Simulation summary

- Ti(CH3)Cp2 adsorbed on Si/Ti-terminated Ti5Si3(0001): r2SCAN+rVV10//rev-vdW-DF2 (remark: the same calculation in rev-vdW-DF2 missed its lab check; run without spin, with rev-vdW-DF2's change with spin added; the program warned about an electronic state; an adsorbate's ring lies on the surface, and has nearly left its metal; some starts fell apart, so it may be short-lived) formation energy, ΔE_form, using solid Ti, CH4 gas and H2 gas as references 8.51 eV
- gallium arsenide (GaAs), point defect Fe_Ga, net spin 5 μB at charge 0 and 4 μB at charge -1: DD-r2SCAN (-1/0) acceptor level above the valence band 0.56 eV, (-1/0) acceptor level below the conduction band 0.79 eV [observed: GaAs (F-43m): defect level above the valence band = 0.37 eV (for Fe, acceptor, first of two levels), defect level below the conduction band = 0.85 eV (for Fe, 218 K, acceptor, substitutional, DLOS)]
- non-crystalline In-Ga oxide of metal composition In:Ga = 1:2, O atom (bonded to 3 In and 1 Ga; 3.24 Å from the defect) at an O vacancy (charge +2; the missing O was bonded to 1 In and 2 Ga; nearest metals In at 2.1 Å, Ga at 2.2 Å, Ga at 2.4 Å, Ga at 3.0 Å and Ga at 3.7 Å): DFT (r2SCAN) (remark: such values missed their lab check; a learned potential made the glass; includes a lasting rearrangement of the glass) oxygen-17 quadrupolar coupling C_Q -2.85 MHz, EFG tensor asymmetry 0.45
- boron nitride (BN) [F-43m], nearest-neighbor C_N–H_i pair, charge -1, spin 1/2, about Cs symmetry, nucleus: N with 4 B at 1.55 to 1.56 Å, 3.61 Å from the atom with the most spin, mean of 2 alike: r2SCAN on HSE06 geometries (remark: this charge is never the stable one; in a test radical the isotropic part was over 25% off the all-electron value) a_iso(¹⁴N) 16.0 MHz, ¹⁴N dipolar HFCC A_dip (A∥ = A_iso + 2A_dip) 0.45 MHz
- AlN [P63mc], cleavage through a sheet of Si on Al sites in the (10-10) plane, wurtzite structure, 1.62 Si per nm² or 1 per 4 primitive cells of the plane, neutral cell, cut between atomic planes 1.79 Å apart, with Al and N outermost on both sides, with Si on the relaxed surface after cleaving: DFT (r2SCAN) Bader charge on Si 3.07 e, shortest silicon-nitrogen distance 1.675 Å, height of silicon relative to the outermost substrate atom -0.96 Å, μ(Si) 0.00 Bohr magnetons
- clean Ir(111) surface, O atom (bonded to 3 Ir of the surface; one of 2 alike) of the adsorbed product of the step O2 → O* + O* (O2 dissociates at its O-O bond), coverage 0.98 per nm²: PBEsol ΔSCF on r2SCAN+rVV10 geometries (remark: the product may have lower forms) binding energy of the O 1s photoemission line (zero at the Fermi level, calibrated using one measured line) 530.45 eV
- B in-diffusion at Sc-terminated ScSi(010), axes c < a < b, 1.7 B atoms/nm², from its most stable site up to 2.15 Å deep to that 2.15 to 4.3 Å deep: r2SCAN+rVV10 on rescaled rev-vdW-DF2 geometries (remark: not checked against measurements; run without spin, though it may be magnetic; metastable, as a structure with a displaced host atom lies over 1 eV lower; the saddle leads to a state with a displaced host atom; not the effective barrier, as the route passes a lower minimum that would trap the atom) energy of the saddle point relative to the starting site, without zero-point energy 0.79 eV
- intermetallic Ni2Al3 [P-3m1], point defect Na_Al, the lowest of the inequivalent sites, rich limits set by the pure elements or spontaneous vacancies, ignoring other compounds: DFT (r2SCAN) (remark: not checked against measurements) Na impurity formation energy in the Ni-rich limit, referenced to bulk Na 2.08 eV, Na impurity formation energy in the Al-rich limit, referenced to bulk Na 3.14 eV
- non-crystalline In-Zn oxide of metal composition In:Zn = 1:5, Zn atom (bonded to 4 O; 2.69 Å from the defect) at an O vacancy (charge 0; the missing O was bonded to 1 In and 3 Zn; nearest metals In at 2.1 Å, Zn at 2.2 Å, Zn at 2.5 Å, Zn at 2.7 Å and Zn at 3.1 Å): DFT (r2SCAN) (remark: not checked against measurements; a learned potential made the glass; it may ionize in a larger cell; with the core hole its sign may differ) initial-state ΔBE(Zn 1s) vs. the Zn mean in the defect-free film 0.65 eV, change in the atom's initial-state Zn 1s binding energy on introducing the defect 0.56 eV
- N on O's site with added H near the interface of amorphous Al2O3 on amorphous In3GaZn2O8, 6.9 Å into the amorphous In3GaZn2O8 from interface 1: TASK (remark: one site in one model; a metastable level in HSE06; the glass itself may hold the carrier; includes a wider rearrangement of the stack; its depth differs with its charge; the same calculation in HSE06 missed its lab check) (+3/+2) charge transition level above the VBM of amorphous In3GaZn2O8 0.57 eV
- polar o-HfO2 with 12.5% of the cations replaced by Y and 3.12% of the O sites left vacant as compensation, clamped to the polar phase's (111) plane at 0% biaxial strain, in its own lowest orientation, one quasi-random Hf28Y4O62 cell: HSE06 on r2SCAN+rVV10 geometries (remark: not checked against measurements) calculated VBM–CBM gap (counting any defect levels) 5.4 eV
- OSG (SiCOH) with one methyl group per Si atom (modeled as Si22C22O33H66), reaction Si-O + H2S → Si-SH + H-O of one molecule with one Si-O bond, at one 1.61 Å bond picked as typical, with the attacked Si bonded to 3 O and 1 C, and the leaving O to 2 Si at an angle of 149° to the bond: transition-state theory on r2SCAN+rVV10 (remark: not checked against measurements; the glass is a bond-switching model; rough, as the saddle's unstable mode wasn't resolved; a higher saddle may lie on the way; no tunnelling or back reaction) log10(A/s⁻¹) at 900 °C (ZPE term included in A) 10.2
- parallel bilayer of GeI2 with its upper layer shifted 5/12 of the cell's long diagonal from AbC CaB stacking, sites lettered from the bottom, anions in capitals, AbC AbC is at 1/3: r2SCAN+rVV10 (remark: not checked against measurements) ΔE relative to AbC AbC stacking 9.15 meV per unit cell, vertical distance between the nearest atomic planes of adjacent layers 3.502 Å
- Ti2AlC (titanium aluminum carbide) [P63/mmc], F diffusing interstitially, in the fastest direction, within the (001) plane, under 1 bar of F2, as if the solution stayed dilute and no compound formed: RPBE + harmonic transition-state theory on rescaled r2SCAN geometries and vibrations (remark: not checked against measurements; one saddle of the network is mostly a move of host atoms, with an assumed prefactor; beyond the dilute limit, so only a formal value) base-10 logarithm of the permeability in atoms per meter per second at 100 °C 41.1, base-10 logarithm of the permeability in atoms per meter per second at 400 °C 30.9, base-10 logarithm of the permeability in atoms per meter per second at 800 °C 26.3
- subsurface interstitial C under the Al/Ru-terminated RuAl(110) surface, 1.3 C atoms/nm², most stable site up to 2.15 Å deep: rev-vdW-DF2 height of C relative to the top atomic plane of the clean surface -0.86 Å, C–Ru nearest-neighbour distance 2.00 Å, C–Al nearest-neighbour distance 2.01 Å, Bader charge on C -1.41 e
- bare Cu(100) surface, ordered monolayer of the phosphonic acid C6H2F5O3P (R-PO(OH)2 → RPO3H* + ½ H2, R = pentafluorophenyl), 3.94 molecules per nm², 2 per cell: r2SCAN+rVV10 on rev-vdW-DF2 geometries (remark: this kind of calculation missed its lab check; such changes were mostly too negative) work function shift ΔΦ on coating -0.15 eV
- gas-phase dissociative ionization e⁻ + Hf(OMe)3(SMe) → Hf(OMe)3 + SMe⁺ (rearranged) + 2 e⁻: ωB97M-V//ωB97X-D3(BJ) (remark: not checked against measurements) thermochemical onset at 0 K 11.75 eV
- Al vacancy near the interface of SiO2 deposited on the polar faces of Al0.25Ga0.75N, 3.9 Å into the Al0.25Ga0.75N from interface 2, the N face, (000-1), of Al0.25Ga0.75N against SiO2, at a site bonded to 4 N: hybrid DFT (HSE06) (remark: one site in one model; this method missed its lab check) Fermi-contact term A_iso for N-14, atom of highest spin density, q = 0 12.0 MHz
- beta-gallium oxide [C2/m], nearest-neighbor Zn_Ga–Li_i pair, charge +1, spin 1/2, on the Ga site with 4 O at a mean 1.84 Å, about C1 symmetry, nucleus: Ga with 4 O at 1.82 to 1.88 Å, 3.12 Å from the atom with the most spin: hybrid DFT (HSE06) ⁶⁹Ga quadrupole coupling constant 22.6 MHz, asymmetry parameter of the electric-field-gradient (EFG) tensor 0.82, spin density integrated over the atom's Voronoi cell -0.004 electrons, s-projected spin magnetization within the atom's PAW sphere -0.002 electrons, p contribution to the site's PAW-sphere spin magnetisation -0.004 electrons, atomic d spin population ρd (PAW sphere) 0.001 electrons
- clean Mo(110) surface, surface Mo atom (bonded to 10 Mo, and to C of the adsorbate; level with the adsorbate-free surface's top heavy atom; one of 3 alike) beside intact adsorbed CoCp2, coverage 0.89 per nm²: r2SCAN on r2SCAN+rVV10 geometries (remark: partly dissociated, with a bond stretched by over 18%) Bader atomic charge q(Mo) in the electronic ground state 0.27 e, Q_Bader of Mo (final state, incl. core-hole charge) -0.19 e, spread of initial-state Mo 3d5/2 binding-energy shifts over like sites (maximum minus minimum) 0.05 eV
- non-crystalline In-Zn oxide of metal composition In:Zn = 1:2, In atom (bonded to 5 O and 1 H; to 5 O without the defect; 1.92 Å from the defect) at interstitial H (charge -1; as H on metal; nearest metals Zn at 1.9 Å, In at 1.9 Å, Zn at 1.9 Å, Zn at 3.2 Å and Zn at 3.2 Å): LAK on r2SCAN geometries (remark: such values missed their lab check, which had only other elements; a learned potential made the glass; usually not the lowest form at this charge; includes a lasting rearrangement of the glass) quadrupole coupling constant C_Q of ¹¹⁵In 280 MHz
- a single Bi adatom at a close-packed step of Ta(110): RPBE adatom energy at the step bottom relative to the terrace -0.554 eV
- clean (10-10) surface of GaN, O atom (bonded to C; one of 5 alike) of intact adsorbed Mo(CO)6, coverage 1.01 per nm²: r2SCAN+rVV10 O–C bond length 1.17 Å, Δz above the uppermost heavy atom of the adsorbate-free surface 2.0 Å
- a-Y2Si2O7, one N2 molecule, at one cell's bottleneck, in a ring of 2 Y, 3 Si and 5 O atoms, centred 1.1 Å from the nearest atom of the undisturbed glass, closest contact N to O 2.23 Å: r2SCAN+rVV10 (remark: a learned potential made the glass; bonds of the glass change; a lower path may be missing) diffusion jump length λ 3.9 Å, maximum net host-atom displacement Δr_max for the jump 1.5 Å, saddle-point energy of that single hop relative to its higher-energy endpoint (lower-precision settings) 0.68 eV, saddle-point energy of that single hop relative to its lower-energy endpoint (lower-precision settings) 2.95 eV
- hexagonal lanthanum oxide [P-3m1], nearest-neighbor Al_La–V_O pair, charge +1, spin 1/2, on the O site with 6 La at a mean 2.73 Å, about Cs symmetry, nucleus: Al with 4 O at 1.80 to 1.81 Å, part of the defect, 6.01 Å from the atom with the most spin: hybrid DFT (HSE06) (remark: the isotropic part lacks core polarization) smallest-magnitude principal value of the ²⁷Al hyperfine tensor -1.74 MHz, intermediate-magnitude principal component of A(²⁷Al) -2.58 MHz, largest-magnitude principal value of the ²⁷Al hyperfine tensor -2.66 MHz
- Rh(PF3) on the Al/Rh-terminated (110) surface of RhAl at an initial Al(CH3) coverage of 4.0 nm⁻², 1.01 nm² cell: optB88-vdW//rev-vdW-DF2 (remark: the same calculation in rev-vdW-DF2 missed its lab check on clean surfaces) formation energy (reference phases: Rh(s), HF(g), PH3(g), H2(g)) -3.65 eV, ΔΔE_ads vs. clean surface (positive = weaker binding) -1.26 eV
- the aqueous cleavage of the Si-N bond of Si(OH)3-NHSiH3 (a cluster model of silicon nitride) by H3PO4, no further explicit waters, etchant at 1 mol/L, associative path: LC-ωPBE-D3(BJ)/SMD//B3LYP-D4 (remark: this method missed its lab check) ΔGRC relative to isolated reactants (T = 25 °C) 13.7 kJ mol⁻¹, ΔG_TS1 relative to the sum of the isolated reactants (Si–O bond making, T = 25 °C) 28.6 kJ mol⁻¹, ΔGIM relative to the sum of the isolated reactants (adduct intermediate, T = 25 °C) -9.1 kJ mol⁻¹, Gibbs free energy of TS2 (Si–N bond cleavage) relative to the separated reactants at 25 °C 7.0 kJ mol⁻¹, G_rel of the product complex (25 °C, reference: infinitely separated reactants) -47.9 kJ mol⁻¹
- CHC/Rh(100), 1.16 nm² cell: r2SCAN+rVV10//rev-vdW-DF2 mean energy of formation per adsorbate from CH4(g) and H2(g) at 0.9 per nm² 1.89 eV, mean energy of formation per adsorbate from CH4(g) and H2(g) at 3.4 per nm² 1.92 eV, mean energy of formation per adsorbate from CH4(g) and H2(g) at 5.2 per nm² 2.01 eV, mean energy of formation per adsorbate from CH4(g) and H2(g) at 6.9 per nm² 2.09 eV, mean energy of formation per adsorbate from CH4(g) and H2(g) at 7.7 per nm² 2.40 eV, mean energy of formation per adsorbate from CH4(g) and H2(g) at 8.6 per nm² 2.68 eV
- amorphous In-Ga-Zn oxide (In:Ga:Zn = 1:1:4), O atom (bonded to 2 In and 1 Zn; 3.41 Å from the defect) at an O vacancy holding one H (charge -1; as H on metal; the missing O was bonded to 1 Ga and 2 Zn; nearest metals Zn at 1.4 Å, Ga at 1.8 Å, Zn at 2.0 Å, Zn at 3.4 Å and In at 3.6 Å): LAK on r2SCAN geometries (remark: such values missed their lab check; a learned potential made the glass; it may ionize in a larger cell; metals trap two of the electrons, and in HSE06 such forms are almost never as stable as charge +1) oxygen-17 quadrupolar coupling C_Q 5.47 MHz
- hydroxylated wurtzite ZnO(0001), with 5.6 bridging OH per nm², C atom (bonded to 3 H and C; C-C 1.53 Å) of intact adsorbed acetylacetone (enol), coverage 0.92 per nm²: HSE06 ΔSCF on r2SCAN+rVV10 geometries (remark: the slab has an unscreened polarization field; the slab's own field lowers the top's lines by roughly 0.2 eV against the substrate's; at best metastable, as a reacted form is lower; a bond of the surface opens) EB(C 1s) (adsorbate-free surface E_vac = 0, calibrated to one experimental line) 288.08 eV
- clean Al(111) + 7.3 O/nm², recoil ejection of Al from the surface, kick along the outward normal to the Al atom, which has 8 Al-Al and 2 Al-O bonds to the surface and lies 0.70 Å below the highest atom, 0.83 nm² cell at 0 K, one trajectory after a recoil of 7.078 eV: r2SCAN molecular dynamics atomic-sphere magnetic moment of the Al at t = 64.46 fs 0.00 Bohr magnetons, atomic-sphere magnetic moment of the Al at t = 81.3 fs 0.00 Bohr magnetons, atomic-sphere magnetic moment of the Al at t = 102.3 fs 0.09 Bohr magnetons, atomic-sphere magnetic moment of the Al at t = 126.3 fs 0.10 Bohr magnetons
- indium phosphide (InP), nearest-neighbor Be_In–P_In pair, charge -1, Cs symmetry, local vibrational mode: the highest of 13 found about its light atoms: HSE06 at r2SCAN's lattice (remark: further local modes may be missing; the cell may be too small) harmonic mode frequency ω (64-site supercell, Brillouin zone sampled at one point) 484 cm⁻¹